{"compound": "V_O–2H complex near the interface of a-Al2O3 on a-SiO2", "system": "0.5 angstroms inside the SiO2 (amorphous) from interface 1", "method": "DFT (r2SCAN)", "remark": "one site in one model; a metastable level in HSE06; the passivant doesn't stay bonded at the defect; a nearby site is lower; a lower state of another sort isn't counted; includes a wider rearrangement of the stack; the same calculation in HSE06 missed its lab check", "thermodynamic charge-state transition energy (+2/+1) measured from the valence band top of amorphous Al2O3 [eV]": 3.70}
{"compound": "interstitial O near the interface of Al2O3 on 4H-SiC(0001)", "system": "5.0 Å into the 4H-SiC from interface 2, the C face, (000-1), of 4H-SiC against Al2O3, bonded to 1 C + 2 Si at charge +2, bonded to 3 Si at charge -2", "method": "hybrid DFT (HSE06)", "remark": "one site in one model; involves a charge that breaks a bond of the interface's own; this method missed its lab check", "thermodynamic charge-state transition energy (-1/-2) measured from the valence band top of amorphous Al2O3 [eV]": 5.52, "E_c − E(-1/-2), amorphous Al2O3 [eV]": -0.08}
{"compound": "arsenic vacancy near the interface of (110)-oriented In0.5Ga0.5As with Al2O3", "system": "9.1 Å from interface 2 toward the In0.5Ga0.5As bulk, bottom (110) In0.5Ga0.5As/Al2O3 boundary, bonds to 2 Ga + 2 In", "method": "hybrid DFT (HSE06)", "remark": "one site in one model; one charge is only metastable; this method missed its lab check", "thermodynamic charge-state transition energy (+2/+1) measured from the valence band top of amorphous Al2O3 [eV]": 2.83, "E_c − E(+2/+1), amorphous Al2O3 [eV]": 2.61, "trap energy E_T − E_V for the +1/0 transition, with respect to the In0.5Ga0.5As valence band [eV]": 0.81, "CTL (+1/0) depth below the In0.5Ga0.5As CBM [eV]": -0.29, "thermodynamic charge-state transition energy (+1/0) measured from the valence band top of amorphous Al2O3 [eV]": 4.18, "E_c − E(+1/0), amorphous Al2O3 [eV]": 1.26}